{"compound": "monoclinic LuNbO4", "space_group": "C2/m", "system": "(1 1 0) facet, 11.3 Å thick film", "method": "DFT-PBEsol", "E_surf [J/m2]": 0.6}
{"compound": "L12 PdCu3", "space_group": "Pm-3m", "system": "(311) surface, 6.6 Å film", "method": "mBEEF", "remark": "doubtful: it includes the strain energy of another functional's geometry", "E_surf [J/m2]": 1.6}
{"compound": "monoclinic Al3In3Se2Te4", "space_group": "Cm", "method": "rev-vdW-DF2", "mean atomic volume [Å^3/atom]": 32}
{"compound": "BaPdRhSb2", "system": "(100) thin film, ≈9-Å-thick layer with the outermost Rh substituted by Ir, indices in the ordered crystal's lattice basis", "method": "DFT (LDA)", "calculated energy gap [eV]": 0.0}
{"compound": "orthorhombic Hf3P", "space_group": "Cmcm", "system": "neutral interstitial hydrogen atom (H_i), supercell size: 24 atoms", "method": "r²SCAN+SOC", "mean density of states in a window of roughly ±0.4 eV centred on EF [states/eV per atom]": 0.551}
{"compound": "tetragonal H5PtRb3", "space_group": "P4/mbm", "system": "neutral rubidium vacancy (V_Rb) (8-fold site), 36-atom supercell, elemental reference states", "method": "r²SCAN+D3(BJ)-ATM", "remark": "doubtful: it includes the strain energy of another functional's geometry", "defect formation enthalpy ΔHf [eV]": 3.6}
{"compound": "Ca2Pb4Te2Se3S", "space_group": "Pmmm", "method": "DFT-PBEsol", "conduction-band effective mass [mₑ]": 0.19}
{"compound": "scheelite-type O4ScV", "system": "neutral vanadium vacancy (Vac_V), 24-atom supercell, elemental reference states", "method": "optB88-vdW", "remark": "doubtful: it includes the strain energy of another functional's geometry", "defect formation enthalpy ΔHf [eV]": 15.3}
{"compound": "tetragonal AgCaLaMg", "space_group": "P4mm", "system": "(1 1 0) facet, 5.3 Å thick film", "method": "DFT-HSE06", "mean density of states in a window of roughly ±0.2 eV centred on EF [states/eV per atom]": 0.641}
{"compound": "monoclinic Ca2PtRhSi2", "space_group": "P21/m", "method": "TM", "mean density of states in a window of roughly ±0.4 eV centred on EF [states/eV per atom]": 0.553}
{"compound": "La3Y2LuO9", "space_group": "P3m1", "system": "neutral La vacancy (site 2 of 3), 30-atom cell", "method": "DFT-r2SCAN", "net spin magnetic moment per cell [μ_B]": 3, "maximum site-projected spin moment [μ_B]": 0.336}
{"compound": "Cu4La3SbO4S2Se2", "space_group": "I4mm", "method": "DFT-HSE06", "E_form [eV/atom]": -1.9}